First-principles data

O$_{3}$ZnZr in R3c, no. 161 by rigid-ion Morse (force field) -> softest optical mode frequency at q = 0 (negative if unstable) 120.6 cm⁻¹
InB2N3 in Cmc21 by SevenNet-l3i5 (machine-learned potential) -> softest optical mode frequency at q = 0 (negative if unstable) 59.22 cm⁻¹